{"formula": "heazlewoodite (Ni₃S₂)", "xc": "r2SCAN", "u_rms of Ni along c at 298 K [Å]": 0.072, "rms vibrational amplitude of nickel in a direction perpendicular to c at 298 K [Å]": 0.074, "u_rms of S along c at 298 K [Å]": 0.071, "rms vibrational amplitude of sulfur in a direction perpendicular to c at 298 K [Å]": 0.070}